Simulation summary

Within harmonic transition-state theory on optB88-vdW//rev-vdW-DF2, the reaction RhCl(CO)2* + Si* → Rh(CO)2* + SiCl* on Rh(111) (remark: the same calculation in rev-vdW-DF2 missed its lab check on barriers; a ligand is bound by another atom than usual) is found to have a log₁₀(k_−1/s⁻¹), reverse step, per site with θ = 1 for each reacting adsorbate, T = 300 °C of 7.0.

gaseous Y(NH2)(NMe2)2 (name: amidobis(dimethylamido)yttrium) was studied in B2GP-PLYP-D3(BJ)//ωB97X-D3(BJ) (remark: not checked against measurements), where its vertical ionization energy equals 7.53 eV, its adiabatic ionization potential equals 6.98 eV, its EA_ad equals 0.34 eV and its anion VDE equals 0.60 eV.

polar orthorhombic (Pca2_1) HfO$_2$, Al on 3.12% of cation sites, Sc on 3.12% of cation sites, compensating O vacancies on 1.56% of O sites (zero external stress, random alloy modelled by one Hf$_{30}$AlScO$_{63}$ SQS) was studied in r²SCAN (remark: not checked against measurements), where its VRH bulk modulus equals 207 GPa and its Hill average of the shear modulus, μ$_H$ equals 108 GPa.

Within DD-PBE0 on HSE06 geometries, Be on Al's site next to Hf on Al's site in wurtzite AlN in P63mc (charge -1, spin 1/2, about C1 symmetry, nucleus: Al with 4 N at 1.87 to 1.90 Å, 5.36 Å from the atom with the most spin) is found to have an e²qQ/h of ²⁷Al of 2.43 MHz and a net spin within the atom's Voronoi cell of 0.006 electrons.

Within harmonic transition-state theory on optB88-vdW//rev-vdW-DF2, the reaction AlCpCl* → Al(Cp)* + Cl* on Al/Cu-terminated η2-CuAl(001) (axes b < c < a) (remark: the same calculation in rev-vdW-DF2 missed its lab check on barriers) is found to have a log10 k$_{fwd}$ (s⁻¹) at 200 °C of 10.0, a log10 k$_{fwd}$ (s⁻¹) at 300 °C of 10.4, a log10 k$_{fwd}$ (s⁻¹) at 400 °C of 10.8 and a log₁₀(k_−1/s⁻¹), reverse step, per site with θ = 1 for each reacting adsorbate, T = 300 °C of 9.9.

Substitutional osmium on the scandium site in Al$_3$Sc in Pm$\bar{3}$m (rich limits from the elemental reference phases or the onset of spontaneous vacancy formation, neglecting secondary compound phases) was studied in PBEsol on r²SCAN geometries (remark: not checked against measurements), where its solution energy of Os under Al-rich conditions, relative to bulk Os equals 0.58 eV and its solution energy of Os under Sc-rich conditions, relative to bulk Os equals 2.47 eV.

H-covered GaN(10$\bar{1}$0) at a coverage of 6.1 H atoms/nm², starting from the clean surface (0.99 nm² supercell) was studied in rev-vdW-DF2//r²SCAN+rVV10, where its change in vacuum level on surface modification, aligned to the potential in the slab interior equals -0.14 eV.

Within RPBE on r²SCAN geometries, an Nb atom inserted into amorphous Pd$_{80}$Si$_{20}$ (relaxed from the largest voids, site-averaged) (remark: not checked against measurements; a learned potential made the glass; other atoms move most in some hops) is found to have a saddle-point energy of the lowest-barrier hop relative to bulk Nb of 0.88 eV.

Within r²SCAN, vanadium (V, which isn't a vacancy) on Ga's site in β-Ga2O3 in C2/m (in its lowest form at each charge) (remark: not checked against measurements) is found to have a V$_{rel}$ (q = 0) of 1.7 Å³.

Si$_3$Ge:Pb (P-4m2, [Pb] = 7.5×10²⁰ cm⁻³, 6.25% of Ge sites) (atomically ordered alloy, neutral dopants on a regular lattice, r2SCAN cell of the dopant-free crystal, SOC off) was studied in LAK on r²SCAN geometries (remark: not checked against measurements), where its calculated undoped host band gap equals 0.929 eV and its calculated energy gap between the highest occupied and lowest unoccupied bands of the doped cell on the k-point mesh equals 0.819 eV.

One impact of a neutral 25 eV Ar atom on H-terminated Si(100)-(2×1) with 6.8 H per nm² replaced by Cl (normally incident, aimed 1.95 Å from Cl at height 1.9 Å and 1.23 Å from Si at depth 2.5 Å, substrate temperature 0 K, depths relative to the highest substrate atom, negative above it) was studied in r²SCAN molecular dynamics (remark: one trajectory, not a mean), where its rise in potential energy 1.2 fs into the simulation equals -0.02 eV, its rise in potential energy 7.1 fs into the simulation equals 0.04 eV, its rise in potential energy 13 fs into the simulation equals 0.57 eV, its rise in potential energy 19.1 fs into the simulation equals 2.42 eV, its rise in potential energy 25.5 fs into the simulation equals 4.80 eV and its rise in potential energy 32.3 fs into the simulation equals 4.15 eV.

one adsorbed rhodium atom at a step with a triangular microfacet (B type) on the (0001) surface of hafnium was studied in transition-state theory on r²SCAN+rVV10 with PBEsol's prefactor (remark: this method missed its lab check on barriers; the program warned about an electronic state; the slab's magnetism may be an artefact), where its single-path rate of terrace migration by hopping at 25 °C equals 1.3e+08 s⁻¹, its single-path rate of terrace migration by hopping at 100 °C equals 9.8e+08 s⁻¹, its single-path rate of terrace migration by hopping at 250 °C equals 9.8e+09 s⁻¹ and its single-path rate of terrace migration by hopping at 400 °C equals 3.5e+10 s⁻¹.

Within HSE06, the hydrogen–silicon complex (H$_{\mathrm{i}}$–Si$_{\mathrm{C}}$) in 4H-SiC (C_h site, net magnetic moment 0 μB at q = +1 and 1 μB at q = 0, not the lowest-energy form but a metastable one at q = +1) (remark: one charge is never the lowest (negative U); one vibration describes it poorly; such barriers missed their lab check, and real ones can be far lower) is found to have a classical activation energy for hole capture at charge 0, from the CC diagram of 1.27 eV.

Ru(cymene)(chd)* ⟶ Ru(cyclo[C(CH(CH$_2$)(CH$_3$))CHCHC(CH$_3$)CHCH])(chd)* + H* over ruthenium(10$\bar{1}$5) with a preadsorbed NH density of 5.9 nm⁻² (1.69 nm² cell, chd: 1,3-cyclohexadiene, cymene: p-cymene) was studied in rev-vdW-DF2 (remark: this method missed its lab check on clean surfaces' barriers; the layer rearranges into a higher form than its reference, and a lower one may exist; the search may have missed a lower arrangement of the layer; a lower path, on which other bonds change too, may exist), where its E$_a$,app (from the gas-phase reactant) equals -1.41 eV and its change in apparent activation energy relative to the clean surface, both measured from the gas phase equals 3.56 eV.

The magnesium–beryllium complex (Mg$_{\mathrm{In}}$–Be$_{\mathrm{In}}$) in zinc-blende InP (charge 0, Cs symmetry, local vibrational mode: the 10th highest of 11 found about its light atoms, in a phonon gap) was studied in r²SCAN (remark: its lab check passed, but had no case like this; the defect has a further local mode, which wasn't calculated; further local modes may be missing), where its harmonic wavenumber shift Δν̃ of the ²⁶Mg-labelled defect relative to the ²⁴Mg defect equals -2.2 1/cm.

Within HISS, interstitial nitrogen in monoclinic ZrO$_2$ (μ$_{tot}$(q = -2) = 1 μB, μ$_{tot}$(q = -3) = 0 μB) (remark: one charge is never the lowest (negative U); such values missed their lab check) is found to have a lattice relaxation energy in charge state -2, starting from the relaxed structure of charge state -3 of 1.94 eV, a Huang–Rhys factor for lattice relaxation after the charge-state change -3 → -2, evaluated in charge state -2 of 66, an effective vibrational quantum ħΩ at charge -2 along the generalized coordinate Q between charge states -2 and -3 of 27 meV, a lattice relaxation energy in charge state -3, starting from the relaxed structure of charge state -2 of 1.81 eV, a Huang–Rhys factor for lattice relaxation after the charge-state change -2 → -3, evaluated in charge state -3 of 60 and an effective vibrational quantum ħΩ at charge -3 along the generalized coordinate Q between charge states -2 and -3 of 27 meV.

Within RPBE on rescaled PBEsol geometries, atomic iodine adsorbed on the (111) surface of Cu in Fm$\bar{3}$m (I adsorbed at a mid-terrace hcp site, coordinated to 3 terrace Cu atoms, on unreconstructed stepped (557) with 12.4 Å terraces and close-packed, square-microfacet A steps, one I every 7.6 Å along the step direction) (remark: not checked against measurements) is found to have an energy relative to the most stable terrace site of 0.03 eV.

Ni at the Σ11 (113)[1$\bar{1}$0] STGB in bcc Mo (Mo substitutional site, 1.1 Å off the boundary plane, 1 solute/0.99 nm²) was studied in r²SCAN (remark: this method missed its lab check), where its impurity segregation energy with respect to the substitutional position in bulk Mo (negative = attractive) equals -0.96 eV.

Zr in P6$_3$/mmc (pure shear stress on the (0001) plane in the [2$\bar{1}$$\bar{1}$0] direction) was studied in r²SCAN, where its relative change in shear-plane spacing at 1.4% shear strain equals 0.0 %, its relative change in shear-plane spacing at 3.5% shear strain equals 0.0 %, its relative change in shear-plane spacing at 7% shear strain equals 0.1 %, its relative change in shear-plane spacing at 10.5% shear strain equals 0.2 %, its relative change in shear-plane spacing at 14% shear strain equals 0.3 % and its relative change in shear-plane spacing at 15.8% shear strain equals 0.3 %.

subsurface P_i below the stepped Ir(211) surface (1.4 × 10¹⁴ P atoms/cm², most stable position in the 2.15–4.3 Å depth range) was studied in r²SCAN+rVV10 on rescaled rev-vdW-DF2 geometries (remark: the same calculation in rev-vdW-DF2 missed its lab check on pure metals; metastable, as a structure with a displaced host atom lies over 1 eV lower), where its phosphorus absorption energy (gas reference: PH$_3$ minus 3/2 H$_2$, negative for exothermic uptake) equals 2.92 eV and its ΔE relative to on-surface P equals 5.79 eV.

A Zn atom (bonded to 5 O at 1.95 to 2.45 Å) in a-Ga-Zn-O (cation ratio Ga:Zn = 2:1) (defect-free, melt-quenched sample 6) was studied in r²SCAN (remark: such values missed their lab check; a learned potential made the glass), where its ⁶⁷Zn NMR quadrupolar coupling parameter C_Q equals 25.4 MHz and its electric field gradient asymmetry parameter equals 0.72.

Within ωB97M-V//r²SCAN+rVV10, the reaction O-SnCl3* + H2O → O-SnCl2(OH)* + HCl (co-reactant's ligand exchange; following O-H* + SnCl4 → O-SnCl3* + HCl; the grafted Sn is bonded to one O and one OH of the surface) on hydroxylated rutile SnO2(110), with 4.7 terminal OH and 4.7 bridging OH per nm² (1.29 nm² cell) (remark: r2SCAN+rVV10 missed its lab check on barriers; sensitive to the slab's thickness) is found to have an E$_a$ (relative to the adsorbed state) of 1.14 eV, a relative energy of the transition state (zero = separated reactants) of 0.46 eV, an activation energy of the reverse reaction starting from the adsorbed products of 0.25 eV and a ΔE‡_overall, largest rise from any state to a subsequent one, desorption step included of 1.22 eV.

Within rev-vdW-DF2, adsorbed CH$_3$CH(CH$_3$)NH on Al-terminated Ni$_2$Al$_3$(10$\bar{1}$1) (remark: this method missed its lab check) is found to have a formation energy relative to CH$_4$(g), NH$_3$(g) and H$_2$(g) of 0.22 eV.

The vacancy–silicon complex (v$_{\mathrm{Hf}}$–Si$_{\mathrm{Hf}}$) in HfZrO$_4$ in Pc (polar orthorhombic phase, Hf and Zr in alternate (001) planes, charge -4, C1 symmetry, local vibrational mode: the 2nd highest of 3, mainly a stretch of O-Si) was studied in r²SCAN (remark: its lab check passed, but had no case like this), where its harmonic vibrational frequency equals 872 1/cm, its harmonic LVM frequency ω with ³⁰Si instead of ²⁸Si as the defect Si atom equals 864 1/cm and its harmonic vibrational frequency with ¹⁸O substituted for ¹⁶O at an O site 1.65 Å from the defect Si atom equals 850 1/cm.

Within HSE06, N on O's site next to a vacancy of O in rutile GeO2 in P42/mnm (charge 0, spin 1/2, about C2v symmetry, nucleus: N with 3 Ge at 1.80 to 1.88 Å, part of the defect, 4.37 Å from the atom with the most spin) (remark: this charge is never the stable one) is found to have a ¹⁴N A-tensor eigenvalue of smallest magnitude of 42.4 MHz, a ¹⁴N HFC principal value A$_{ii}$ (second largest in magnitude) of 42.8 MHz, a largest-magnitude principal value of the ¹⁴N hyperfine tensor of 53.0 MHz and a core-polarization correction to the ¹⁴N Fermi-contact hyperfine coupling of -2.32 MHz.

The band of the O-H stretch of weakly hydrogen-bonded OH bonded to three La (2 modes per cell) at the reacting site after the step O-H* + MoO2Cl2 → O-MoO2Cl* + HCl on hydroxylated hexagonal La$_2$O$_3$(0001) with 10.0 × 10¹⁴ OH per cm² (1.2 nm² surface cell) was studied in r²SCAN+rVV10 (remark: such values missed their lab check in r2SCAN+rVV10; one of several forms of this termination; the product may have lower forms), where its intensity-weighted ⟨ν̃_harm⟩ equals 3760 1/cm and its harmonic frequency with H replaced by D equals 2738 1/cm.

Within HSE06, near-interface oxygen vacancy in a-La$_2$O$_3$/a-SiO$_2$ (1.5 Å deep in the a-La$_2$O$_3$ layer measured from interface 2, bonded to 4 La) (remark: one site in one model; a lower electronic state wasn't relaxed; a nearby site is lower; a lower state of another sort isn't counted; not converged with the cell's size; this method missed its lab check) is found to have a thermodynamic transition level ε(+1/0) relative to the valence band maximum of amorphous La$_2$O$_3$ of 3.63 eV, an E$_C$ − E$_t$ (+1/0, a-La$_2$O$_3$) of 1.10 eV, a thermodynamic transition level ε(+1/0) relative to the valence band maximum of amorphous SiO$_2$ of 5.77 eV and an E$_C$ − E$_t$ (+1/0, a-SiO$_2$) of 1.71 eV.

Within PBE0-D3(BJ)/SMD//B3LYP-D4, the Ge–Ge bond-breaking reaction of N(CH$_3$)$_4$⁺/OH⁻ with GeH(GeH$_3$)(OH)-GeH$_3$, a cluster model for germanium, in water (with 3 extra water molecules treated explicitly, 1 mol L⁻¹ preassembled etchant, via an associative pathway) (remark: this method missed its lab check; the vibrations don't confirm a saddle) is found to have a free energy of the second transition state (Ge–Ge bond breaking) with respect to the isolated reactants at 25 °C of 66.0 kJ/mol.

gallium substituting for hafnium near the interface of amorphous HfO$_2$ on amorphous InGa$_3$Zn$_2$O$_8$ (0.5 Å into the amorphous HfO2 from interface 1, at a site bonded to 6 O, Fermi level at the VBM of amorphous InGa3Zn2O8, against α-Ga and hcp Hf) was studied in r²SCAN (remark: one site in one model; not converged with the cell's size; not checked against measurements), where its defect formation energy E$_f$ for q = -1 equals 7.74 eV.

Within PBEsol at r²SCAN's lattice, the boron–aluminum complex (B$_{\mathrm{C}}$–Al$_{\mathrm{C}}$) in diamond (C) (charge +1, nearly C3v symmetry, local vibrational mode: the 2nd highest of 2) is found to have a harmonic vibrational frequency of 1345 1/cm.

Within binary-encounter-Bethe (BEB) theory on G0W0 levels//ωB97X-D3(BJ), gaseous TiF (name: titanium monofluoride) (remark: not checked against measurements) is found to have a σ$_{ion}$ (total, electron impact, 8 eV) of 0.243 Å², a σ$_{ion}$ (total, electron impact, 10 eV) of 0.891 Å², a σ$_{ion}$ (total, electron impact, 12 eV) of 1.45 Å², a σ$_{ion}$ (total, electron impact, 15 eV) of 2.20 Å², a σ$_{ion}$ (total, electron impact, 20 eV) of 3.38 Å² and a σ$_{ion}$ (total, electron impact, 30 eV) of 4.72 Å².

Within r²SCAN+rVV10//rev-vdW-DF2, *CH$_3$C(CH$_2$)OH → *CH$_3$C(CH)OH + *H over Pt(111) (remark: not checked against measurements) is found to have a Δ$_r$E for separately adsorbed species of -0.16 eV.